- Zn2Sn5P8 [P-42m, No. 111]: DD-RSH-CAM with spin-orbit coupling computed excess of the least direct gap over the band gap by DD-RSH-CAM 0.00 eV
- GeO2 [I4/m]: GGA-PBEsol formation energy -1.70 eV/atom [measured: GeO2 (phase not stated): formation enthalpy = -580 kJ/mol (298 K)]
- LaPt2Ga4 [I4/mmm, No. 139]: r²SCAN+rVV10 volume 20.4 Å³/atom
- Hf2Zr2WC5 [P63/mmc, No. 194]: GGA-PBEsol magnetic moment 0.00 μB/atom